Computed values

Crystal, Space group, Theory, Calculated band gap [eV]
SrPb3O4, I4mm, rVV10, 1.64